Calculated properties

Ti–F bond scission of TiF* to Ti* + F* over the Al termination of Al3Ti(110) / harmonic transition-state theory on RPBE//rev-vdW-DF2 / log10 of the forward rate constant in s⁻¹ (200 °C) -0.7 / log10 of the forward rate constant in s⁻¹ (300 °C) 1.6 / log10 of the forward rate constant in s⁻¹ (400 °C) 3.2 / log10 of the backward rate constant in s⁻¹ (300 °C, per site at unit coverages) 11.3
Al(CH3)2Cl* → Al(CH3)Cl* + CH3* on Al-terminated θ-CuAl2(001) with 21.9 preadsorbed Cu atoms per nm², cell cross-section 1.46 nm^2 / harmonic transition-state theory on optB88-vdW//rev-vdW-DF2 (remark: the same calculation in rev-vdW-DF2 missed its lab check on clean surfaces' barriers; the surface itself rearranges; the layer rearranges into a lower form than its reference; an adsorbed state may be short-lived; it may split as it lands; the layer has a lower arrangement that the search missed; the barrier may be too high, as the path starts above the reactants' lowest state; counts from the reactant's rearranged layer; the top may be too high, as its layer is in a higher form than the reactant's; the layer is metastable; may be too fast, as any rise to the separated fragments isn't counted) / log10 of the forward rate constant in s⁻¹ (200 °C) 4.3 / log10 of the forward rate constant in s⁻¹ (300 °C) 5.9 / log10 of the forward rate constant in s⁻¹ (400 °C) 7.0
elementary step Ru(CO)4* → Ru(CO)3* + CO* on Ru(0001) at an H precoverage of 3.9 nm⁻², cell cross-section 1.02 nm^2 / harmonic transition-state theory on r2SCAN+rVV10//rev-vdW-DF2 (remark: the same calculation in rev-vdW-DF2 missed its lab check on clean surfaces' barriers; a ligand is bound by another atom than usual; an adsorbed state may be short-lived; the search may have missed a lower arrangement of the layer; an earlier saddle may be higher; may be too fast, as any rise to the separated fragments isn't counted) / log10 of the forward rate constant in s⁻¹ (200 °C) 9.3 / log10 of the forward rate constant in s⁻¹ (300 °C) 10.1 / log10 of the forward rate constant in s⁻¹ (400 °C) 10.6
the reaction CH3CHO* → CH3CO* + H* on Si-terminated IrSi(011) (axes b < a < c) / harmonic transition-state theory on RPBE//rev-vdW-DF2 / log10 of the forward rate constant in s⁻¹ (200 °C) 7.8 / log10 of the forward rate constant in s⁻¹ (300 °C) 8.7 / log10 of the forward rate constant in s⁻¹ (400 °C) 9.4 / log10 of the backward rate constant in s⁻¹ (300 °C, per site at unit coverages) 6.5 / log10 of the reaction probability per collision from the gas (300 °C) -3.2
the reaction CH2CNC* → CH2C* + CN* on Rh(111) / harmonic transition-state theory on optB88-vdW//rev-vdW-DF2 (remark: the same calculation in rev-vdW-DF2 missed its lab check on barriers) / log10 of the forward rate constant in s⁻¹ (200 °C) 8.0 / log10 of the forward rate constant in s⁻¹ (300 °C) 8.9 / log10 of the forward rate constant in s⁻¹ (400 °C) 9.6 / log10 of the backward rate constant in s⁻¹ (300 °C, per site at unit coverages) 3.5
reaction CCCHCHCC* → CHCHCC* + C2* on Si/Ti-terminated C54-TiSi2(131) (axes a < b < c) / harmonic transition-state theory on optB88-vdW//rev-vdW-DF2 (remark: the same calculation in rev-vdW-DF2 missed its lab check on barriers; the saddle has no imaginary mode on a rigid slab; a much lower path may exist; the saddle is mainly another motion than the bond's breaking) / log10 of the forward rate constant in s⁻¹ (200 °C) -4.5 / log10 of the forward rate constant in s⁻¹ (300 °C) -1.3 / log10 of the forward rate constant in s⁻¹ (400 °C) 0.9 / log10 of the backward rate constant in s⁻¹ (300 °C, per site at unit coverages) -1.1
dissociation of adsorbed Mo(CH3C(CH2)(CH3)N) into Mo* and CH3C(CH2)(CH3)N* on Mo(111) / harmonic transition-state theory on r2SCAN+rVV10//rev-vdW-DF2 (remark: the same calculation in rev-vdW-DF2 missed its lab check on barriers) / log10 of the forward rate constant in s⁻¹ (200 °C) 3.5 / log10 of the forward rate constant in s⁻¹ (300 °C) 5.2 / log10 of the forward rate constant in s⁻¹ (400 °C) 6.4 / log10 of the backward rate constant in s⁻¹ (300 °C, per site at unit coverages) 6.7
SiCl3I* -> SiCl3* + I* on PtSi(011) with Si termination, in the b < a < c setting / harmonic transition-state theory on rev-vdW-DF2 (remark: this method missed its lab check on barriers) / log10 of the forward rate constant in s⁻¹ (200 °C) 8.2 / log10 of the forward rate constant in s⁻¹ (300 °C) 9.0 / log10 of the forward rate constant in s⁻¹ (400 °C) 9.5 / log10 of the backward rate constant in s⁻¹ (300 °C, per site at unit coverages) -5.2 / log10 of the reaction probability per collision from the gas (300 °C) -4.0
dissociation of adsorbed Si2Cl6 into SiCl2SiCl3* and Cl* on Si-terminated TaSi2(10-12) / harmonic transition-state theory on optB88-vdW//rev-vdW-DF2 (remark: the same calculation in rev-vdW-DF2 missed its lab check on barriers) / log10 of the forward rate constant in s⁻¹ (200 °C) 8.4 / log10 of the forward rate constant in s⁻¹ (300 °C) 9.0 / log10 of the forward rate constant in s⁻¹ (400 °C) 9.5 / log10 of the backward rate constant in s⁻¹ (300 °C, per site at unit coverages) -0.8 / log10 of the reaction probability per collision from the gas (300 °C) -2.6
reaction Al(C2H5)3* → Al(C2H5)2* + C2H5* on Al/Ni-terminated NiAl(110) precovered with 1.8 (Cp) per nm², cell cross-section 1.64 nm^2 / harmonic transition-state theory on optB88-vdW//rev-vdW-DF2 (remark: the same calculation in rev-vdW-DF2 missed its lab check on clean surfaces' barriers; only an estimate, as no saddle converged; may be too fast, as any rise to the separated fragments isn't counted) / log10 of the forward rate constant in s⁻¹ (200 °C) 10.8 / log10 of the forward rate constant in s⁻¹ (300 °C) 11.1 / log10 of the forward rate constant in s⁻¹ (400 °C) 11.3 / log10 of the reaction probability per collision from the gas (300 °C, if the layer doesn't block it) 0.0
surface reaction Al(N(CH3)2)3F(ads) → Al(N(CH3)2)3(ads) + F(ads) on aluminum-terminated γ-TiAl(110) / harmonic transition-state theory on optB88-vdW//rev-vdW-DF2 (remark: the same calculation in rev-vdW-DF2 missed its lab check on barriers) / log10 of the forward rate constant in s⁻¹ (200 °C) 6.7 / log10 of the forward rate constant in s⁻¹ (300 °C) 8.0 / log10 of the forward rate constant in s⁻¹ (400 °C) 8.9 / log10 of the backward rate constant in s⁻¹ (300 °C, per site at unit coverages) 9.0
surface dissociation step NCCN(ad) → 2 CN(ad) on iridium(111) / harmonic transition-state theory on r2SCAN+rVV10//rev-vdW-DF2 (remark: the same calculation in rev-vdW-DF2 missed its lab check on barriers) / log10 of the forward rate constant in s⁻¹ (200 °C) 5.6 / log10 of the forward rate constant in s⁻¹ (300 °C) 6.8 / log10 of the forward rate constant in s⁻¹ (400 °C) 7.7 / log10 of the backward rate constant in s⁻¹ (300 °C, per site at unit coverages) -0.5
surface step AlH(CH3)2I* + ScI2* → AlH(CH3)I* + Sc(CH3)I2* on the Al/Sc-terminated (111) face of Al3Sc / harmonic transition-state theory on RPBE//rev-vdW-DF2 (remark: close to its periodic image, so may depend on the cell's size; only an estimate, as no saddle converged) / log10 of the forward rate constant in s⁻¹ (200 °C, per site at unit coverages) 8.2 / log10 of the forward rate constant in s⁻¹ (300 °C, per site at unit coverages) 9.0 / log10 of the forward rate constant in s⁻¹ (400 °C, per site at unit coverages) 9.6 / log10 of the backward rate constant in s⁻¹ (300 °C, per site at unit coverages) 7.8
dissociation of adsorbed CH3CCH into CH3CC* and H* on Si-terminated NbSi2(10-12) / harmonic transition-state theory on rev-vdW-DF2 (remark: this method missed its lab check on barriers) / log10 of the forward rate constant in s⁻¹ (200 °C) 2.5 / log10 of the forward rate constant in s⁻¹ (300 °C) 4.3 / log10 of the forward rate constant in s⁻¹ (400 °C) 5.6 / log10 of the backward rate constant in s⁻¹ (300 °C, per site at unit coverages) 2.3 / log10 of the reaction probability per collision from the gas (300 °C) 0.0
elementary step SiCl3CH3* + * → CH3* + SiCl3* on Ni(111) / harmonic transition-state theory on optB88-vdW//rev-vdW-DF2 (remark: the same calculation in rev-vdW-DF2 missed its lab check on barriers; the path may rise further; only an estimate, as no saddle converged; further bonds break past the saddle) / log10 of the forward rate constant in s⁻¹ (200 °C) 7.7 / log10 of the forward rate constant in s⁻¹ (300 °C) 8.4 / log10 of the forward rate constant in s⁻¹ (400 °C) 8.9 / log10 of the backward rate constant in s⁻¹ (300 °C, per site at unit coverages) 4.0 / log10 of the reaction probability per collision from the gas (300 °C) -2.6
the reaction CCHCHO* + O* → CCHCO* + OH* on Cu(111) / harmonic transition-state theory on optB88-vdW//rev-vdW-DF2 (remark: the same calculation in rev-vdW-DF2 missed its lab check on barriers) / log10 of the forward rate constant in s⁻¹ (200 °C, per site at unit coverages) 2.8 / log10 of the forward rate constant in s⁻¹ (300 °C, per site at unit coverages) 4.8 / log10 of the forward rate constant in s⁻¹ (400 °C, per site at unit coverages) 6.3 / log10 of the backward rate constant in s⁻¹ (300 °C, per site at unit coverages) 5.7